Compound  System  Method  Remark  Quadrupole coupling C_Q of ¹⁷O [MHz]
amorphous InGaZnO4  O atom (bonded to 2 In, 1 Ga and 1 Zn; 3.54 Å from the defect) at interstitial H (charge -1; as H on metal; nearest metals Ga at 1.7 Å, Zn at 1.7 Å, Zn at 2.8 Å, Ga at 3.1 Å and Zn at 3.2 Å)  LAK on r2SCAN geometries  such values missed their lab check; a learned potential made the glass; usually not the lowest form at this charge  2.85